Computed values

Ni₂Mn₂SiSb (I4̄2d) / r²SCAN / enthalpy of formation -0.3 eV/atom
RuCr₆ (P2₁/m) / r²SCAN / enthalpy of formation 0.0 eV/atom
CdMoTe2 (R-3c) / r2SCAN+rVV10 / magnetic moment 0.0 μB per atom
AuRe₄Ta₆ (I4/mmm) / r²SCAN / density 18.37 g/cm3 / energy relative to the most stable decomposition products 71 meV per atom / E_coh 7.74 eV/atom / N(EF) 0.43 per eV per atom
Ta₂Zr₃Nd (Cmcm) / PET-OMat, harmonic, on a structure that the potential relaxed and DFT didn't / MLIP-predicted lowest ω_opt(Γ) (< 0 if imaginary) 5 cm⁻¹ / maximum phonon frequency at Γ from a machine-learned interatomic potential (no NAC) 182 cm⁻¹ / lowest cell-doubling zone-boundary phonon frequency (MLIP, imaginary modes shown as negative) -22 cm⁻¹ / frequency of the most unstable phonon mode with a machine-learned interatomic potential (negative, or 0 if all modes are stable) -22 cm⁻¹ / upper limit of the phonon spectrum predicted by an ML potential 197 cm⁻¹
CuWO₄ (copper tungstate) (I4₁/a) / r2SCAN+U / magnetic moment 0.0 μB per atom
SnZrS₃ (Pnma) / r²SCAN / high-frequency dielectric constant ε∞ (r2SCAN) 7.83
Na2FeN2 (Ibam) / GGA-PBEsol / mean atomic volume 12 Å³ per atom
MoV₂O₅ (C2/c) / r2SCAN+U (remark: the magnetic order is undecided) / highest magnetic moment on any atom 1.48 Bohr magnetons / saturation magnetic polarisation Js 0.38 T / unsigned degree of spin polarisation at EF 96 % / E(lowest non-FM order) − E(FM) -3 meV per magnetic atom
ScSr₂Ge (I4/mmm), (001) slab / r²SCAN / surface energy 0.3 J/m2
S (P3121) / r2SCAN+D4 / density 2.10 g/cm3 / energy relative to the most stable decomposition products 42 meV per atom; vs experiment: S (rhombic α, Fddd): density = 2.07 g/cm³ (293 K)
high quartz (silica) / G0W0@r2SCAN / theoretical direct–fundamental quasiparticle gap difference (G₀W₀, electron–hole interaction neglected) 0.20 eV
ErOHSe (R3̄m) / r2SCAN+rVV10 / enthalpy of formation -2.2 eV/atom
β-HgS (F-43m) / r2SCAN+rVV10 / elastic shear modulus 13 GPa / Young's modulus 36 GPa
PdBe₂Cl₆ (C2/m) / optB86b-vdW / density 2.70 g/cm3 / energy relative to the most stable decomposition products 26 meV per atom
GaFe₃As₂ (R3̄m) / r²SCAN / energy gain ΔE of the spin-spiral (SS) state vs. the lowest collinear state 0.0 meV per magnetic atom / turn angle per unit length of the magnetic spiral 0 ° per nm / deviation from collinearity of the nearest mutually rotated spins in the spin spiral 0.00 degrees / fractional lowering of the spin-twist energy by competing exchange 30 %
InMg₃LaAs₄ (P3m1) / r2SCAN+rVV10 / enthalpy of formation -0.9 eV/atom
Al₂Be₃C₃ (P3m1) / diffusion Monte Carlo on cohesion (with LDA's fixed nodes, against r2SCAN) / cohesive energy correction ΔE_coh from diffusion quantum Monte Carlo -0.19 eV/atom
Ni₆PbO₈ (Fm3̄m) / r2SCAN+U / elastic shear modulus 85 GPa / Young's modulus 216 GPa
Y₁₃Gd₃O₂₃ (P1), (3̄11) slab / r²SCAN / surface energy 1.0 J/m2
MoAu3P2 (Pccm) / r2SCAN+rVV10 / density 11.48 g/cm3 / energy relative to the most stable decomposition products 278 meV per atom / E_coh 4.10 eV/atom / N(EF) 0.34 per eV per atom
LuBaRbSeO₆ (F4̄3m) / r²SCAN / mean atomic volume 13 Å³ per atom
AgCu₄Pd₃ (Im3̄m) / r²SCAN / enthalpy of formation -0.1 eV/atom
AuGe₂O₆B (P31m) / r²SCAN / mean atomic volume 12 Å³ per atom
Sc₂Mn₂S₅ (C2/m) / r2SCAN+rVV10 / enthalpy of formation -1.7 eV/atom
TaW7Si16 (I4/mmm) / r²SCAN / enthalpy of formation -0.3 eV/atom
BaV6O16 (P-1) / r2SCAN+U / theoretical energy gap 2.0 eV
Bi₂FeW (P3̄m1) / r2SCAN+rVV10 (remark: the magnetic order is undecided) / magnetic moment 0.7 μB per atom
Ti3B2 (C2/m) / r²SCAN / magnetic moment 0.0 μB per atom
Co₂BaGeO₆ (Pbcm) / r2SCAN+U / mean atomic volume 13 Å³ per atom
Ni₆O₅F₂ (R3̄m) / HSE06+D3 / enthalpy of formation -1.7 eV/atom
Cu2SnO4 (I41/amd) / HSE / theoretical min. direct gap 2.92 eV / density 6.09 g/cm3 / energy relative to the most stable decomposition products 114 meV per atom